| formula | symmetry | case | functional | remark | result |
|---|---|---|---|---|---|
| CrS | P63/mmc | - | r2SCAN meta-GGA | not the ground state | average DOS within approximately ±0.2 eV of the Fermi level 0.410 states/eV per atom; average vF 2.809 10⁵ m/s; spin polarisation in the vicinity of the Fermi level 79.67 %; G_Hill 25.27 GPa; polycrystalline Young's modulus (Hill) 68.96 GPa; elastic stiffness c11 120.5 GPa |
| Cr2CoGe | P4/mmm | - | optPBE-vdW | - | average DOS within approximately ±0.2 eV of the Fermi level 1.004 states/eV per atom; average vF 2.053 10⁵ m/s |
| zincblende CoN | - | (110) biaxial strain, ε∥ = +2%, ε⊥ = 0 | HSE06 hybrid DFT | - | average DOS within approximately ±0.2 eV of the Fermi level 0.602 states/eV per atom; average vF 5.886 10⁵ m/s |
| NbMnC | P-62m | - | TM | - | average DOS within approximately ±0.2 eV of the Fermi level 0.570 states/eV per atom |